[r²SCAN] tetragonal molybdenum oxide (Mo₂O) [I4₁/amd, no. 141]: transport spin polarisation P_t (negative for minority spin) = 0.00 %, minimum plasma energy ħω_p over all directions = 3.87 eV, max. eigenvalue of the ω_p tensor = 5.24 eV, ρλ product = 9.8 10⁻¹⁶ Ω m², ρλ figure of merit along the optimum axis = 8.6 10⁻¹⁶ Ω m², resistivity times electron mean free path along the axis where the product is largest = 13.7 10⁻¹⁶ Ω m²
[r²SCAN] V₂AlC MAX phase [P6₃/mmc, no. 194]: transport spin polarisation P_t (negative for minority spin) = 0.00 %, minimum plasma energy ħω_p over all directions = 2.18 eV, max. eigenvalue of the ω_p tensor = 4.74 eV, ρλ product = 11.7 10⁻¹⁶ Ω m², ρλ figure of merit along the optimum axis = 8.8 10⁻¹⁶ Ω m², resistivity times electron mean free path along the axis where the product is largest = 33.0 10⁻¹⁶ Ω m²
[r²SCAN] rhombohedral Cu₃ZnGa₃ intermetallic [R3m, no. 160]: transport spin polarisation P_t (negative for minority spin) = 0.00 %, minimum plasma energy ħω_p over all directions = 7.66 eV, max. eigenvalue of the ω_p tensor = 7.86 eV, ρλ product = 9.8 10⁻¹⁶ Ω m², ρλ figure of merit along the optimum axis = 9.6 10⁻¹⁶ Ω m², resistivity times electron mean free path along the axis where the product is largest = 10.1 10⁻¹⁶ Ω m²
[r2SCAN+rVV10] Sc4Se3S2 [C2/m]: transport spin polarisation P_t (negative for minority spin) = 0.00 %, root-mean-square Fermi speed ⟨v_F²⟩^(1/2) = 4.87 10⁵ m/s, minimum plasma energy ħω_p over all directions = 3.08 eV, ρλ product = 19.2 10⁻¹⁶ Ω m², ρλ figure of merit along the optimum axis = 14.4 10⁻¹⁶ Ω m², resistivity times electron mean free path along the axis where the product is largest = 24.7 10⁻¹⁶ Ω m²
[r²SCAN] L12 MgAl₃: transport spin polarisation P_t (negative for minority spin) = 0.00 %, minimum plasma energy ħω_p over all directions = 9.84 eV, max. eigenvalue of the ω_p tensor = 9.84 eV, ρλ product = 7.2 10⁻¹⁶ Ω m², ρλ figure of merit along the optimum axis = 7.2 10⁻¹⁶ Ω m², resistivity times electron mean free path along the axis where the product is largest = 7.2 10⁻¹⁶ Ω m²
[r²SCAN] rhombohedral Al₂SiC [R3m, no. 160]: transport spin polarisation P_t (negative for minority spin) = 0.00 %, minimum plasma energy ħω_p over all directions = 4.52 eV, max. eigenvalue of the ω_p tensor = 7.02 eV, ρλ product = 11.1 10⁻¹⁶ Ω m², ρλ figure of merit along the optimum axis = 9.6 10⁻¹⁶ Ω m², resistivity times electron mean free path along the axis where the product is largest = 16.3 10⁻¹⁶ Ω m²
[r²SCAN] cubic Ta₄CN₃ [Pm3̄m, no. 221]: transport spin polarisation P_t (negative for minority spin) = 0.00 %, minimum plasma energy ħω_p over all directions = 9.66 eV, max. eigenvalue of the ω_p tensor = 9.66 eV, ρλ product = 5.4 10⁻¹⁶ Ω m², ρλ figure of merit along the optimum axis = 5.4 10⁻¹⁶ Ω m², resistivity times electron mean free path along the axis where the product is largest = 5.4 10⁻¹⁶ Ω m²
[r²SCAN] tetragonal Zn₃Al intermetallic [P4/mmm, no. 123]: transport spin polarisation P_t (negative for minority spin) = 0.00 %, minimum plasma energy ħω_p over all directions = 11.05 eV, max. eigenvalue of the ω_p tensor = 11.43 eV, ρλ product = 6.2 10⁻¹⁶ Ω m², ρλ figure of merit along the optimum axis = 6.2 10⁻¹⁶ Ω m², resistivity times electron mean free path along the axis where the product is largest = 6.4 10⁻¹⁶ Ω m²
[r2SCAN+rVV10] rhombohedral Bi₃Sb₆Te [R3m, no. 160]: transport spin polarisation P_t (negative for minority spin) = 0.00 %, root-mean-square Fermi speed ⟨v_F²⟩^(1/2) = 8.00 10⁵ m/s, minimum plasma energy ħω_p over all directions = 3.51 eV, ρλ product = 19.4 10⁻¹⁶ Ω m², ρλ figure of merit along the optimum axis = 16.3 10⁻¹⁶ Ω m², resistivity times electron mean free path along the axis where the product is largest = 31.5 10⁻¹⁶ Ω m²
[r2SCAN+rVV10] rhombohedral Ba₄Pt intermetallic [R3̄m, no. 166]: transport spin polarisation P_t (negative for minority spin) = 35 %, root-mean-square Fermi speed ⟨v_F²⟩^(1/2) = 1.57 10⁵ m/s, minimum plasma energy ħω_p over all directions = 0.78 eV, ρλ product = 118.5 10⁻¹⁶ Ω m², ρλ figure of merit along the optimum axis = 106.3 10⁻¹⁶ Ω m², resistivity times electron mean free path along the axis where the product is largest = 153.5 10⁻¹⁶ Ω m²
[r²SCAN] hexagonal ordered Ta₀.₅Nb₀.₅N [P6̄m2, no. 187]: transport spin polarisation P_t (negative for minority spin) = 0.00 %, minimum plasma energy ħω_p over all directions = 0.89 eV, max. eigenvalue of the ω_p tensor = 1.17 eV, ρλ product = 172.5 10⁻¹⁶ Ω m², ρλ figure of merit along the optimum axis = 147.9 10⁻¹⁶ Ω m², resistivity times electron mean free path along the axis where the product is largest = 258.5 10⁻¹⁶ Ω m²
[r²SCAN] cubic Sc₃Se₃S [I4₁32, no. 214]: transport spin polarisation P_t (negative for minority spin) = 0.00 %, minimum plasma energy ħω_p over all directions = 2.70 eV, max. eigenvalue of the ω_p tensor = 2.70 eV, ρλ product = 27.0 10⁻¹⁶ Ω m², ρλ figure of merit along the optimum axis = 27.0 10⁻¹⁶ Ω m², resistivity times electron mean free path along the axis where the product is largest = 27.0 10⁻¹⁶ Ω m²
[r2SCAN+rVV10] cubic thallium telluride (TlTe) [Fm3̄m, no. 225]: transport spin polarisation P_t (negative for minority spin) = 0.00 %, root-mean-square Fermi speed ⟨v_F²⟩^(1/2) = 10.20 10⁵ m/s, minimum plasma energy ħω_p over all directions = 6.42 eV, ρλ product = 12.2 10⁻¹⁶ Ω m², ρλ figure of merit along the optimum axis = 12.2 10⁻¹⁶ Ω m², resistivity times electron mean free path along the axis where the product is largest = 12.2 10⁻¹⁶ Ω m²
[r2SCAN+rVV10] cubic thallium telluride (TlTe₃) [Im3̄m, no. 229]: transport spin polarisation P_t (negative for minority spin) = 0.00 %, root-mean-square Fermi speed ⟨v_F²⟩^(1/2) = 10.39 10⁵ m/s, minimum plasma energy ħω_p over all directions = 7.23 eV, ρλ product = 10.5 10⁻¹⁶ Ω m², ρλ figure of merit along the optimum axis = 10.5 10⁻¹⁶ Ω m², resistivity times electron mean free path along the axis where the product is largest = 10.5 10⁻¹⁶ Ω m²
[r2SCAN+rVV10] orthorhombic CuHgZn intermetallic [Imma, no. 74]: transport spin polarisation P_t (negative for minority spin) = 0.00 %, root-mean-square Fermi speed ⟨v_F²⟩^(1/2) = 11.61 10⁵ m/s, minimum plasma energy ħω_p over all directions = 6.88 eV, ρλ product = 12.1 10⁻¹⁶ Ω m², ρλ figure of merit along the optimum axis = 11.4 10⁻¹⁶ Ω m², resistivity times electron mean free path along the axis where the product is largest = 13.0 10⁻¹⁶ Ω m²
[r²SCAN] cubic palladium copper silicide (Pd₃Cu₁₂Si₄) [I4̄3d, no. 220]: transport spin polarisation P_t (negative for minority spin) = 0.00 %, minimum plasma energy ħω_p over all directions = 2.50 eV, max. eigenvalue of the ω_p tensor = 2.50 eV, ρλ product = 27.0 10⁻¹⁶ Ω m², ρλ figure of merit along the optimum axis = 27.0 10⁻¹⁶ Ω m², resistivity times electron mean free path along the axis where the product is largest = 27.0 10⁻¹⁶ Ω m²
[r²SCAN] orthorhombic rhodium antimonide (Rh₂Sb) [Pnma, no. 62]: transport spin polarisation P_t (negative for minority spin) = 0.00 %, minimum plasma energy ħω_p over all directions = 2.13 eV, max. eigenvalue of the ω_p tensor = 2.74 eV, ρλ product = 21.7 10⁻¹⁶ Ω m², ρλ figure of merit along the optimum axis = 18.1 10⁻¹⁶ Ω m², resistivity times electron mean free path along the axis where the product is largest = 27.9 10⁻¹⁶ Ω m²
[r²SCAN] orthorhombic lanthanum magnesium antimonide (LaMgSb₂) [Pbcm, no. 57]: transport spin polarisation P_t (negative for minority spin) = 0.00 %, minimum plasma energy ħω_p over all directions = 0.82 eV, maximum plasma frequency (r2SCAN) = 5.01 eV, ρλ product = 50.1 10⁻¹⁶ Ω m², ρλ figure of merit along the optimum axis = 21.0 10⁻¹⁶ Ω m², resistivity times electron mean free path along the axis where the product is largest = 279.6 10⁻¹⁶ Ω m²
[r²SCAN] hexagonal tantalum beryllium boride (TaBeB) [P6̄m2, no. 187]: transport spin polarisation P_t (negative for minority spin) = 0.00 %, minimum plasma energy ħω_p over all directions = 1.70 eV, max. eigenvalue of the ω_p tensor = 1.73 eV, ρλ product = 82.7 10⁻¹⁶ Ω m², ρλ figure of merit along the optimum axis = 76.0 10⁻¹⁶ Ω m², resistivity times electron mean free path along the axis where the product is largest = 86.5 10⁻¹⁶ Ω m²
[r²SCAN] Hf3Zr2C2 [P3m1]: transport spin polarisation P_t (negative for minority spin) = 0.00 %, minimum plasma energy ħω_p over all directions = 0.96 eV, max. eigenvalue of the ω_p tensor = 3.30 eV, ρλ product = 22.9 10⁻¹⁶ Ω m², ρλ figure of merit along the optimum axis = 16.1 10⁻¹⁶ Ω m², resistivity times electron mean free path along the axis where the product is largest = 156.8 10⁻¹⁶ Ω m²
[r2SCAN+rVV10] Ba2HgSbO6 [Fm-3m]: transport spin polarisation P_t (negative for minority spin) = 0.00 %, root-mean-square Fermi speed ⟨v_F²⟩^(1/2) = 4.20 10⁵ m/s, minimum plasma energy ħω_p over all directions = 2.87 eV, ρλ product = 25.4 10⁻¹⁶ Ω m², ρλ figure of merit along the optimum axis = 25.4 10⁻¹⁶ Ω m², resistivity times electron mean free path along the axis where the product is largest = 25.4 10⁻¹⁶ Ω m²
[r²SCAN] AgZn3 [Pmmn]: transport spin polarisation P_t (negative for minority spin) = 0.00 %, minimum plasma energy ħω_p over all directions = 7.53 eV, max. eigenvalue of the ω_p tensor = 8.74 eV, ρλ product = 10.0 10⁻¹⁶ Ω m², ρλ figure of merit along the optimum axis = 9.3 10⁻¹⁶ Ω m², resistivity times electron mean free path along the axis where the product is largest = 11.2 10⁻¹⁶ Ω m²
[r²SCAN] Ni5Te4 [Pmm2]: transport spin polarisation P_t (negative for minority spin) = 0.00 %, minimum plasma energy ħω_p over all directions = 2.23 eV, max. eigenvalue of the ω_p tensor = 3.69 eV, ρλ product = 20.7 10⁻¹⁶ Ω m², ρλ figure of merit along the optimum axis = 13.5 10⁻¹⁶ Ω m², resistivity times electron mean free path along the axis where the product is largest = 39.6 10⁻¹⁶ Ω m²
[r²SCAN] cubic barium titanium tantalum oxide (Ba₂TiTaO₆) [Fm3̄m, no. 225]: transport spin polarisation P_t (negative for minority spin) = 0.00 %, minimum plasma energy ħω_p over all directions = 2.70 eV, max. eigenvalue of the ω_p tensor = 2.70 eV, ρλ product = 27.0 10⁻¹⁶ Ω m², ρλ figure of merit along the optimum axis = 27.0 10⁻¹⁶ Ω m², resistivity times electron mean free path along the axis where the product is largest = 27.0 10⁻¹⁶ Ω m²
[r²SCAN] tetragonal ordered AuCd₀.₇₅Zn₀.₂₅ [P4/mmm, no. 123]: transport spin polarisation P_t (negative for minority spin) = 0.00 %, minimum plasma energy ħω_p over all directions = 7.72 eV, max. eigenvalue of the ω_p tensor = 8.65 eV, ρλ product = 10.3 10⁻¹⁶ Ω m², ρλ figure of merit along the optimum axis = 9.5 10⁻¹⁶ Ω m², resistivity times electron mean free path along the axis where the product is largest = 12.0 10⁻¹⁶ Ω m²
[r2SCAN+rVV10] tetragonal rubidium barium bismuth oxide (Rb₃BaBi₄O₁₂) [P4/mmm, no. 123]: transport spin polarisation P_t (negative for minority spin) = 0.00 %, root-mean-square Fermi speed ⟨v_F²⟩^(1/2) = 9.82 10⁵ m/s, minimum plasma energy ħω_p over all directions = 2.56 eV, ρλ product = 59.8 10⁻¹⁶ Ω m², ρλ figure of merit along the optimum axis = 54.5 10⁻¹⁶ Ω m², resistivity times electron mean free path along the axis where the product is largest = 74.5 10⁻¹⁶ Ω m²
[r²SCAN] orthorhombic HoScGa intermetallic [Pnma, no. 62]: transport spin polarisation P_t (negative for minority spin) = 41 %, minimum plasma energy ħω_p over all directions = 1.65 eV, max. eigenvalue of the ω_p tensor = 2.67 eV, ρλ product = 31.9 10⁻¹⁶ Ω m², ρλ figure of merit along the optimum axis = 20.4 10⁻¹⁶ Ω m², resistivity times electron mean free path along the axis where the product is largest = 48.4 10⁻¹⁶ Ω m²
[r2SCAN+rVV10] rhombohedral sodium hafnium sulfide (NaHf₄S₇) [R3m, no. 160]: transport spin polarisation P_t (negative for minority spin) = 0.00 %, root-mean-square Fermi speed ⟨v_F²⟩^(1/2) = 6.29 10⁵ m/s, minimum plasma energy ħω_p over all directions = 0.38 eV, ρλ product = 28.8 10⁻¹⁶ Ω m², ρλ figure of merit along the optimum axis = 19.3 10⁻¹⁶ Ω m², plasma frequency along the a axis = 4.12 eV
[r²SCAN] tetragonal magnesium copper arsenide (MgCu₄As₂) [P4₂/mnm, no. 136]: transport spin polarisation P_t (negative for minority spin) = 0.00 %, minimum plasma energy ħω_p over all directions = 2.54 eV, max. eigenvalue of the ω_p tensor = 4.13 eV, ρλ product = 30.9 10⁻¹⁶ Ω m², ρλ figure of merit along the optimum axis = 18.4 10⁻¹⁶ Ω m², resistivity times electron mean free path along the axis where the product is largest = 47.0 10⁻¹⁶ Ω m²
[r²SCAN] Y2Au6Cd [Fmmm]: transport spin polarisation P_t (negative for minority spin) = 0.00 %, minimum plasma energy ħω_p over all directions = 3.88 eV, max. eigenvalue of the ω_p tensor = 5.32 eV, ρλ product = 17.4 10⁻¹⁶ Ω m², ρλ figure of merit along the optimum axis = 13.0 10⁻¹⁶ Ω m², resistivity times electron mean free path along the axis where the product is largest = 24.0 10⁻¹⁶ Ω m²
[r²SCAN] hexagonal Ti₅Pt₃ intermetallic [P6₃/mcm, no. 193]: transport spin polarisation P_t (negative for minority spin) = 0.00 %, minimum plasma energy ħω_p over all directions = 1.76 eV, max. eigenvalue of the ω_p tensor = 2.00 eV, ρλ product = 32.1 10⁻¹⁶ Ω m², ρλ figure of merit along the optimum axis = 24.5 10⁻¹⁶ Ω m², resistivity times electron mean free path along the axis where the product is largest = 37.9 10⁻¹⁶ Ω m²
[r²SCAN] hexagonal tantalum tungsten carbide (TaW₃C₄) [P6̄m2, no. 187]: transport spin polarisation P_t (negative for minority spin) = 0.00 %, minimum plasma energy ħω_p over all directions = 3.90 eV, max. eigenvalue of the ω_p tensor = 4.40 eV, ρλ product = 13.8 10⁻¹⁶ Ω m², ρλ figure of merit along the optimum axis = 12.8 10⁻¹⁶ Ω m², resistivity times electron mean free path along the axis where the product is largest = 16.3 10⁻¹⁶ Ω m²